{"formula": "palmierite-type V₂Sr₃O₈", "case": "vanadium-site Al (Al_V), 25% Al doping", "xc": "r²SCAN", "remark": "doubtful: the cell's symmetry or starting geometry may have kept it from a lower structure", "maximum spin magnetic moment on a single atom [μ_B]": 0.452}
{"formula": "Sn₂SiGe₅C₂", "sg": "Cm", "xc": "PET-OMAD-S (machine-learned potential)", "isotropic aggregate VP [km s⁻¹]": 4.949, "transverse elastic wave velocity in the polycrystal [km s⁻¹]": 2.647, "θD from elastic constants [K]": 328.2}
{"formula": "PtNiZn3", "sg": "C2/c", "case": "(001) surface, 6.4 Å film", "xc": "HSE06", "computed bandgap [eV]": 0.0}
{"formula": "NiCeSi₄", "sg": "Cmcm", "xc": "PET-OMat-S (machine-learned potential)", "G_Hill [GPa]": 45.35, "E_VRH [GPa]": 119.2, "maximum phonon frequency at Γ (simulation cell) [cm-1]": 399.0, "Poisson's ratio νH in the Hill approximation": 0.314, "isotropic aggregate VP [km s⁻¹]": 5.619, "transverse elastic wave velocity in the polycrystal [km s⁻¹]": 2.926}
{"formula": "Au₂Cu₇Ti", "sg": "C2/m", "xc": "MACE-MPA-0 (machine-learned potential)", "V/N [Å³/atom]": 14}
{"formula": "RuU₂C₂", "sg": "I4/mmm", "case": "(001) face, 6.2 Å thick film", "xc": "PBEsol", "average nearest-neighbour interatomic distance [angstrom]": 2.257, "z_max − z_min of the slab's atomic positions [angstrom]": 4.291, "shortest interatomic contact [angstrom]": 2.145}
{"formula": "TaHf₅C₆", "case": "(010) surface slab, thickness ≈ 15 Å, indexed as {110} in the underlying cubic cell, Si substituted for the outermost C", "xc": "r²SCAN", "density of electronic states g(E) within roughly 0.2 eV on either side of the Fermi level [states/eV per atom]": 0.314}
{"formula": "Cu₄PtLa", "sg": "F-43m", "case": "neutral Pt vacancy (V_Pt), 24-atom simulation cell", "xc": "r2SCAN+SOC", "density of electronic states g(E) within roughly 0.4 eV on either side of the Fermi level [states/eV per atom]": 0.466}
{"formula": "NaCl-type GaTe", "case": "(001) face, 14.5 Å thick film", "xc": "HSE06", "remark": "doubtful: it includes the strain energy of another functional's geometry", "surface energy σ [J/m²]": 0.2}
{"formula": "Pt₃PdCo₄", "sg": "Cm", "xc": "PBEsol", "calculated density [g/cm³]": 14.94, "average nearest-neighbour interatomic distance [angstrom]": 2.467, "a-axis length [angstrom]": 5.302, "b-axis lattice constant [angstrom]": 8.022, "lattice parameter c [angstrom]": 5.023, "∠(a, c) of the conventional cell [deg]": 105.3}
{"formula": "CaBa₂B₂Se₂S₄", "sg": "P-1", "xc": "r²SCAN", "hole eff. mass (directional harmonic avg.) [m0]": 0.676, "energy of mixing ΔE_mix (reference states: Ba₂CaB₂S₆ and Ba₂CaB₂Se₆, both in space group C2/m) [meV per atom]": 4.817}
{"formula": "Au₅Y₃", "sg": "P-62m", "case": "(10-10) face, 18.9 Å thick film", "xc": "HSE06", "density of electronic states g(E) within roughly 0.2 eV on either side of the Fermi level [states/eV per atom]": 0.529}
{"formula": "In8P7As", "sg": "Pmmm", "xc": "r²SCAN", "a-axis length [angstrom]": 3.893, "b-axis lattice constant [angstrom]": 7.772, "lattice parameter c [angstrom]": 11.11}
{"formula": "Al₆Co₅Fe", "sg": "Cmmm", "case": "(010) face, 6.0 Å thick film", "xc": "HISS", "density of electronic states g(E) within roughly 0.2 eV on either side of the Fermi level [states/eV per atom]": 0.189, "electron spin polarization in an energy window around EF [%]": 74.41, "maximum spin magnetic moment on a single atom [μ_B]": 2.601}
{"formula": "ZnGeO₃ ilmenite", "case": "Ge-site As (As_Ge), 1/8 substitution", "xc": "LDA", "remark": "doubtful: it includes the strain energy of another functional's geometry", "energy of substitution [eV]": 3.1}
{"formula": "Sr2NbN3", "sg": "C2/c", "case": "Hf substituting for Nb, 1 in 4", "xc": "SCAN+rVV10", "net magnetic moment of the simulation cell (spin only) [μ_B]": 1.001, "maximum spin magnetic moment on a single atom [μ_B]": 0.458}
{"formula": "Mn6FeCo5", "sg": "Immm", "xc": "PET-OMat-S (machine-learned potential)", "remark": "without LO-TO splitting", "ω_max(Γ) [cm-1]": 292}
{"formula": "LaYGa2O6", "sg": "R32", "xc": "LDA", "heat of formation [eV atom⁻¹]": -3.0}
{"formula": "Bi2InS4I", "sg": "C2/m", "xc": "r²SCAN", "hole eff. mass (directional harmonic avg.) [m0]": 0.786}
{"formula": "SnSi3C2Ge2", "sg": "P3m1", "case": "Al substituting for Si (next to 3 C and 1 Ge), 1 in 12", "xc": "SevenNet-0 (machine-learned potential)", "energy of substitution [eV]": -0.8}
{"formula": "In₅S₇", "sg": "C2/m", "case": "(110) face, 3.6 Å thick film", "xc": "r2SCAN+SOC", "remark": "doubtful: it includes the strain energy of another functional's geometry", "surface energy σ [J/m²]": 0.4}
{"formula": "PbLa₄GeI₄", "sg": "C2/m", "xc": "vdW-DF-C09", "computed bandgap [eV]": 0.0}
{"formula": "RuZr₆Si₂", "sg": "P-62m", "xc": "HSE06", "compression modulus [GPa]": 131}
{"formula": "AlAsSiS", "sg": "P3m1", "xc": "rVV10", "remark": "without LO-TO splitting", "ω_max(Γ) [cm-1]": 485}
{"formula": "Sn₄S₃SeTe₄", "sg": "Cm", "case": "neutral Sn vacancy (V_Sn) (site 3 of 3), relative to the pure elements, supercell of 48 atoms", "xc": "optB88-vdW", "remark": "doubtful: it includes the strain energy of another functional's geometry", "formation energy [eV]": 1.0}
{"formula": "Ruddlesden-Popper ZrBa₂O₄", "sg": "I4/mmm", "case": "Ba-site Ta (Ta_Ba), 1/10 substitution", "xc": "r²SCAN", "net magnetic moment of the simulation cell (spin only) [μ_B]": 3, "maximum spin magnetic moment on a single atom [μ_B]": 0.100}
{"formula": "CdCaBaSb₂", "sg": "Cmc2₁", "xc": "PET-OMat-S (machine-learned potential)", "V/N [Å³/atom]": 34}
{"formula": "Rh2O3", "sg": "Pbcn", "case": "(010) surface, 10.3 Å film", "xc": "r²SCAN", "vacuum work function [eV]": 5.5}
{"formula": "Ba4PbAt4", "case": "(001) film, about 11 Å thick (on the ordered crystal's own axes)", "xc": "PBEsol", "ionization energy [eV]": 3.2}
{"formula": "In2SnGeTe4", "sg": "P2/m", "case": "Bi substituting for Te (next to 2 Ge, 3 In and 1 Sn), 12.5% Bi", "xc": "HSE06", "density of electronic states g(E) within roughly 0.4 eV on either side of the Fermi level [states/eV per atom]": 0.357}
{"formula": "RhRu₅", "case": "(100) surface slab, thickness ≈ 12 Å, indexed as {10-11} in the underlying hexagonal cell, Ag substituted for the outermost Ru", "xc": "r²SCAN", "vacuum work function [eV]": 4.9}
{"formula": "Al₃Ti", "sg": "R-3m", "case": "neutral Ti vacancy (V_Ti), Ti-rich environment, 36 atoms per supercell", "xc": "TM", "remark": "doubtful: it includes the strain energy of another functional's geometry", "formation energy [eV]": 2.7}